compound & symmetry & method & calculated bandgap [eV] & expt. \\
\hline
BeTe & F4̄3m & GW (G0W0 from LDA) & 2.7 & band gap 2.8 eV (indirect) \\